DFT results

With DFT-r2SCAN, we obtain for FeO6Sr2Ti [No. 127] a mass density of 5.38 g/cm^3, an energy relative to competing phases of 10 meV/atom, an energy of cohesion of 5.86 eV per atom and a N(EF) of 0.09 per eV per atom.
With DFT-PBE, we obtain for cesium hexabromotantalate(V) [No. 148] a mass density of 4.19 g/cm^3, an energy relative to competing phases of 9 meV/atom and an energy of cohesion of 3.34 eV per atom.
With r2SCAN+rVV10, we obtain for Rb3Se4V [No. 62] a mass density of 3.91 g/cm^3, an energy relative to competing phases of -67 meV/atom and an energy of cohesion of 3.55 eV per atom.
In the lab, BiTeI (P3m1) shows a density of 6.91 g/cm³. With r2SCAN+rVV10, we obtain for bismuth telluride iodide [No. 156] a mass density of 6.68 g/cm^3, an energy relative to competing phases of -33 meV/atom and an energy of cohesion of 2.58 eV per atom.
Calculations on RaHgSe2 [Amm2] with r2SCAN+rVV10 yield a mass density of 7.37 g/cm^3, an energy relative to competing phases of -5 meV/atom and an energy of cohesion of 3.26 eV per atom.
With DFT-r2SCAN, we obtain for YCo2Sn [Fm-3m] a mass density of 7.95 g/cm^3, an energy relative to competing phases of 197 meV/atom, an energy of cohesion of 4.44 eV per atom and a N(EF) of 0.27 per eV per atom.
With r2SCAN+U, we obtain for Cs3NiO6 [No. 15] a mass density of 4.04 g/cm^3.
Calculations on AlNiPu [No. 189] with DFT-r2SCAN yield a mass density of 10.27 g/cm^3, an energy relative to competing phases of 13 meV/atom, an energy of cohesion of 4.30 eV per atom and a N(EF) of 0.79 per eV per atom.